crystal  symmetry  functional  enthalpy of formation [eV/atom]
B2C6Ca  F222, No. 22  r²SCAN  -0.22